Ag₃Br₆ClI₂ (space group C2/m)
functional: r²SCAN+D3(BJ)
remark: doubtful: it includes the strain energy of another functional's geometry
energy of mixing ΔE_mix (reference states: AgIBr₂ and AgClBr₂, both in space group C2/m): 4.646 meV per atom